Simulation summary

We ran transition-state theory on r²SCAN+rVV10 on one triplet O2 molecule in amorphous HfO2 network (remark: not checked against measurements; a learned potential made the glass; the search can miss sites where the gas takes an electron or reacts; for the intact gas, which may also react with the glass; may be too low, as a cell with no path isn't counted; uncertain by an order of magnitude or more; a real film may be far more permeable; in some cells the gas only turns or shifts at the saddle, or the gas is partly an ion, which semilocal DFT favours, or some of the gas's spin passes to the glass, or a lower path may be missing, or the top is approximate, as no saddle converged) and found that its log10 of the permeability in mol/(m s Pa) (dilute gas, 25 °C, median over 4 cells) is -75.3, its log10 of the permeability in mol/(m s Pa) (dilute gas, 200 °C, median over 4 cells) is -53.3 and its log10 of the permeability in mol/(m s Pa) (dilute gas, 400 °C, median over 4 cells) is -42.1. We ran r²SCAN+rVV10 on the reaction O-H* + Si(OMe)4 → O-Si(OMe)3* + MeOH (first ligand exchange) on hydroxylated α-cristobalite SiO2(101) (single silanols, 4.9 OH/nm²) (1.63 nm² cell) and found that its H-O distance at the transition state (a bond that the reaction forms, shorter of two) is 1.25 Å, its H-O distance at the transition state (a bond that the reaction forms, longer of two) is 1.27 Å, its Si-O distance at the transition state (a bond that the reaction forms) is 1.70 Å, its O-H distance at the transition state (a bond that the reaction breaks, shorter of two) is 1.14 Å, its O-H distance at the transition state (a bond that the reaction breaks, longer of two) is 1.16 Å and its Si-O distance at the transition state (a bond that the reaction breaks) is 1.80 Å. We ran RPBE//rev-vdW-DF2 on the loss of one O atom from adsorbed HCOOH to the Mo(321) surface, leaving CHOH* and O*, at a CO precoverage of 9.0 per nm² (1.11 nm² cell) (remark: the layer has a lower arrangement that the search missed; the barrier may be too high, as the path starts above the reactants' lowest state; the layer rearranges into a higher form than its reference, and a lower one may exist; the search may have missed a lower arrangement of the layer) and found that its energy of the transition state less that on the clean surface, both relative to the gas is 0.44 eV. When iridium in an interstitial position (Ir_i) in alpha-aluminium oxide (charge 0, spin 1/2, about C1 symmetry, nucleus: O with 4 Al at 1.90 to 2.00 Å and 1 Ir at 2.48 Å, 2.48 Å from the atom with the most spin) is calculated with DD-PBE0 on HSE06 geometries (remark: this charge is never the stable one), the isotropic ¹⁷O hyperfine coupling a is -50.8 MHz, the axial ¹⁷O hyperfine coupling b (A∥ = a + 2b) is -8.29 MHz and the net spin on the atom (in its Voronoi cell) is 0.057 electrons.